Within LAK on r²SCAN geometries, a Ga atom (bonded to 4 O; 3.81 Å from the defect) at an O vacancy (charge +2; the missing O was bonded to 3 Ga; nearest metals Ga at 1.9 Å, Ga at 2.0 Å, Ga at 2.1 Å, Ga at 2.7 Å and Ga at 2.9 Å) in amorphous Ga2O3 (remark: such values missed their lab check; a learned potential made the glass) is found to have a ⁷¹Ga quadrupole coupling constant (C_Q) of 18.0 MHz.
Within HSE06 on r²SCAN geometries, a Ga atom (bonded to 5 O at 1.85 to 2.15 Å) in amorphous InGaZnO4 with a low mass density of 5.24 g cm⁻³ (non-defective cell, melt-quench realization 2) (remark: such values missed their lab check; a learned potential made the glass) is found to have a ⁷¹Ga quadrupole coupling constant (C_Q) of -18.0 MHz.